DFT results

Formula	Space group	System	Functional	Calculated energy gap [eV]
Sc₂SiTe	R-3m, rhombohedral	+2% equibiaxial strain in (10-10), other strain components zero	HSE06	0.0
Si₂C₃	C2/m, monoclinic	-	vdW-DF-cx	0.8
orthorhombic BeSiN₂	-	-	DD-PBE0	7.1
RbAg2AuS2	C2/m	+1.6% biaxial strain in the (010) plane, other dimensions held	DD-RSH-CAM+SOC	3.4
NaInSTe	Cc, monoclinic	-	HSE06	2.4
GeNb₃C₃Sn	Pmm2, orthorhombic	(001)-plane biaxial strain: +1%	HSE06	0.0
NaAgCdSiTe₄	I-4, tetragonal	lattice fixed to that of NaAgZnSiTe₄	HSE06	2.2
Ag2HgSiS2Se2	C2	-	HSE06	1.2